First-principles data

We ran PBEsol+DMFT on CuPdBaSb₂(100) surface [P4/nmm, tetragonal] (film thickness 4.7 Å) and found that its calculated E_gap is 0.0 eV.
We ran r²SCAN+SOC on Cu₃Rh(100) surface [I4/mmm, tetragonal] (film thickness 7.3 Å) and found that its calculated E_gap is 0.0 eV.
We ran DFT-HSE06 on SnHgMg2S3Te [Imm2] and found that its calculated E_gap is 0.0 eV.
We ran HSEsol on a (100)-oriented slab of AlGaBaTe₄ (about 8 Å thick, orientation given in the ordered crystal's axes, with selenium in place of the outermost tellurium) and found that its calculated E_gap is 2.8 eV.